In-on-Hf substitutional defect near the amorphous HfO2/amorphous InGaZnO4 heterointerface, 2.1 Å into the amorphous HfO2 from interface 1, at a site bonded to 7 O | TASK (remark: one site in one model; involves a charge at which the stack's own anions bond to each other; the same calculation in HSE06 missed its lab check) | +1/-1 CTL referenced to the VBM of amorphous InGaZnO4: 0.57 eV
an O vacancy with added N near the interface of amorphous Al2O3 on amorphous InGaZnO4, 6.4 Å into the amorphous InGaZnO4 from interface 1 | HISS (remark: one site in one model; the passivant doesn't stay bonded at the defect; includes a wider rearrangement of the stack; an unsure charge correction; its depth differs with its charge; the same calculation in HSE06 missed its lab check) | +5/+3 CTL referenced to the VBM of amorphous InGaZnO4: 1.75 eV
oxygen vacancy with 2 incorporated hydrogen atoms near the interface of amorphous SiO2 on amorphous InGaZnO4, 2.2 Å into the amorphous InGaZnO4 from interface 2 | DFT-r2SCAN (remark: one site in one model; one charge is only metastable; the passivant doesn't stay bonded at the defect; a nearby site is lower; a lower state of another sort isn't counted; includes a wider rearrangement of the stack; an unsure charge correction; the same calculation in HSE06 missed its lab check) | +4/+3 CTL referenced to the VBM of amorphous InGaZnO4: 2.80 eV